First-principles data

[HSE06 hybrid DFT] MgSc2Ti in P4/mmm: bulk modulus B = 61 GPa